wurtzite GaN (space group P63mc), Be on Ga's site next to interstitial Be, in its lowest form at each charge by DD-r2SCAN (remark: not checked against measurements) -> relaxation volume ΔV_rel of the +1 charge state, Fermi energy at the valence band edge -1.5 Å³, trace of the relaxation volume tensor for q = +1, EF at the CBM 4.5 Å³, strain derivative of the defect formation energy, dE_f/dε, for biaxial tension in the (001) plane, q = +1, EF at the VBM 12 meV/%, minimum ∂E_form/∂ε over orientations, uniaxial tension along [100] with lateral relaxation, charge state +1, Fermi level at Ev -9 meV/%, max ∂E_form/∂ε for [100] uniaxial stress, tension positive, maximum taken over orientations, charge state q = +1, εF = VBM 30 meV/%
MgO, Rh atom occupying a Mg lattice site (RhMg), most stable geometry for each charge state by DD-r2SCAN (remark: not checked against measurements) -> relaxation volume ΔV_rel of the -1 charge state, Fermi energy at the valence band edge 9.3 Å³, trace of the relaxation volume tensor for q = -1, EF at the CBM -1.1 Å³
sapphire (Al₂O₃), pair made of a Mg atom occupying an Al lattice site and a C atom occupying an O lattice site (MgAl–CO), most stable geometry for each charge state by DD-r2SCAN (remark: not checked against measurements) -> relaxation volume ΔV_rel of the -1 charge state, Fermi energy at the valence band edge 9.9 Å³, trace of the relaxation volume tensor for q = -1, EF at the CBM 1.8 Å³
rutile GeO₂ (space group P4₂/mnm), Cu interstitial defect (Cuᵢ), minimum-energy geometry along the jump path by HSE06 (remark: a rival form or path lies close; not checked against measurements) -> relaxation volume ΔV_rel of the +1 charge state, Fermi energy at the valence band edge 12.9 Å³, trace of the relaxation volume tensor for q = +1, EF at the CBM 21.4 Å³
bixbyite O₃Y₂, Fe atom occupying an Y lattice site (FeY), most stable geometry for each charge state by r²SCAN (remark: not checked against measurements) -> relaxation volume ΔV_rel of the +1 charge state, Fermi energy at the valence band edge -14.6 Å³, trace of the relaxation volume tensor for q = +1, EF at the CBM -10.2 Å³
AlN, pair made of a Zn atom occupying an Al lattice site and a Be atom occupying an Al lattice site (ZnAl–BeAl), most stable geometry for each charge state by DD-r2SCAN (remark: not checked against measurements) -> relaxation volume ΔV_rel of the -1 charge state, Fermi energy at the valence band edge 0.2 Å³, trace of the relaxation volume tensor for q = -1, EF at the CBM -6.8 Å³, strain derivative of the defect formation energy, dE_f/dε, for biaxial tension in the (001) plane, q = -1, EF at the VBM -140 meV/%, minimum ∂E_form/∂ε over orientations, uniaxial tension along [100] with lateral relaxation, charge state -1, Fermi level at Ev -51 meV/%, max ∂E_form/∂ε for [100] uniaxial stress, tension positive, maximum taken over orientations, charge state q = -1, εF = VBM -47 meV/%
NbSi₂ (space group P6₂22), C interstitial defect (Cᵢ), energetically preferred site, C with 4 neighboring Si by r²SCAN (remark: rough, from a coarse k-mesh) -> trace of the relaxation volume tensor 3.6 Å³
4H-CSi, pair made of a Mg atom occupying a Si lattice site and a B atom occupying a Si lattice site (MgSi–BSi), most stable geometry for each charge state by r²SCAN (remark: not checked against measurements) -> relaxation volume ΔV_rel of the -2 charge state, Fermi energy at the valence band edge 1.3 Å³, trace of the relaxation volume tensor for q = -2, EF at the CBM 0.6 Å³, strain derivative of the defect formation energy, dE_f/dε, for biaxial tension in the (001) plane, q = -2, EF at the VBM 39 meV/%, minimum ∂E_form/∂ε over orientations, uniaxial tension along [100] with lateral relaxation, charge state -2, Fermi level at Ev -1 meV/%, max ∂E_form/∂ε for [100] uniaxial stress, tension positive, maximum taken over orientations, charge state q = -2, εF = VBM 24 meV/%
NTa (space group P6̄2m), B interstitial defect (Bᵢ), alternative low-energy site, B replacing and ejecting N, 1 N neighbours, displaced N host atoms, 0.29 Å from the closest ideal N position by r²SCAN (remark: rough, from a coarse k-mesh) -> trace of the relaxation volume tensor 8.5 Å³
monoclinic O₂Zr (space group P2₁/c), pair made of a H interstitial defect and a Ca atom occupying a Zr lattice site (Hᵢ–Ca_Zr), most stable geometry for each charge state by HSE06 (remark: not checked against measurements) -> relaxation volume ΔV_rel of the -1 charge state, Fermi energy at the valence band edge 7.6 Å³, trace of the relaxation volume tensor for q = -1, EF at the CBM 8.2 Å³, strain derivative of the defect formation energy, dE_f/dε, for biaxial tension in the (001) plane, q = -1, EF at the VBM -185 meV/%, strain coefficient of the formation energy for uniaxial stress along [100], tension positive, charge state q = -1, EF = VBM -103 meV/%
alpha-quartz SiO2 (space group P3221), C on O's site next to Ga on Si's site, in its lowest form at each charge by DD-r2SCAN (remark: not checked against measurements) -> defect relaxation volume for q = 0 -0.8 Å³
HfSiO4 (space group I41/amd), N on O's site next to Si on Hf's site, in its lowest form at each charge by DD-r2SCAN (remark: not checked against measurements) -> relaxation volume ΔV_rel of the +1 charge state, Fermi energy at the valence band edge -9.6 Å³, trace of the relaxation volume tensor for q = +1, EF at the CBM -5.7 Å³, strain derivative of the defect formation energy, dE_f/dε, for biaxial tension in the (001) plane, q = +1, EF at the VBM 359 meV/%, minimum ∂E_form/∂ε over orientations, uniaxial tension along [100] with lateral relaxation, charge state +1, Fermi level at Ev 147 meV/%, max ∂E_form/∂ε for [100] uniaxial stress, tension positive, maximum taken over orientations, charge state q = +1, εF = VBM 192 meV/%